Simulation summary

Q: What does LDA give for In2PN (P-4m2, No. 115) (remark: doubtful: it includes the strain energy of another functional's geometry)?
A: The InP–InN mixing energy (F-43m endmembers as reference) is 149.5 meV per atom.